First-principles data

Compound	Space group	System	Method	Energy relative to the unstrained cell [meV/atom]	Mean in-plane stress, positive in tension [GPa]
hexagonal ordered Si₀.₅Ge₀.₅	P-6m2	+1.5% (10-10) biaxial strain, out-of-plane dimension fixed	DFT-PBEsol	5.929	2.876